Computed values

According to MACE-MPA-0 (machine-learned potential), Cd substituting for Al in Ge2SbAlTe5 (P3m1) (1 in 4) (remark: doubtful: it includes the strain energy of another functional's geometry) has a ΔE_sub of 0.32 eV.
At the SevenNet-0 (machine-learned potential) level, substitutional Zr on the Y site in lanthanum yttrium oxide (P3m1) (1 in 6) shows a ΔE_sub of 1.36 eV.
According to GGA-PBE, substitutional Hg on the Al site in Li2PdAl (F-43m) (1 in 8) (remark: doubtful) has a ΔE_sub of 0.34 eV.
According to PBE+D3(BJ), Se substituting for Cl in Ca2AsCl (P3m1) (1 in 9) has a ΔE_sub of 1.88 eV.
According to GGA-PBE, substitutional C on the N site in molybdenum mononitride (P6_3/mmc) (1 in 16) has a ΔE_sub of 0.20 eV.
According to PET-MAD-S 1.6+D3(BJ) (machine-learned potential), substitutional P on the As site (site 5 of 5) in Ga3Al2As5 (Cm) (1 in 15) has a ΔE_sub of -0.16 eV.
According to r²SCAN, substitutional B on the Ge site (site 2 of 2) in Ge2PbC3 (P3m1) (1 in 8) has a ΔE_sub of 0.28 eV.
At the rev-vdW-DF2 level, substitutional As on the S site (next to 3 Ta) in TaMoS4 (P-6m2) (1 in 16) shows a ΔE_sub of 2.40 eV.
According to GGA-PBEsol, Cd substituting for Al in LuAl3 (P63/mmc) (1 in 18) has a ΔE_sub of 0.41 eV.
At the PW91 level, substitutional W on the Nb site in K2SbNbO6 (P4/mmm) (1 in 4) (remark: doubtful: it includes the strain energy of another functional's geometry) shows a ΔE_sub of 1.01 eV.
According to PET-OMAD-S (machine-learned potential), Bi substituting for P in MoP (P3m1) (1 in 18) has a ΔE_sub of 4.36 eV.
At the SevenNet-l3i5 (machine-learned potential) level, Br substituting for Te in rock-salt CaTe (Fm-3m) (1 in 16) shows a ΔE_sub of -0.84 eV.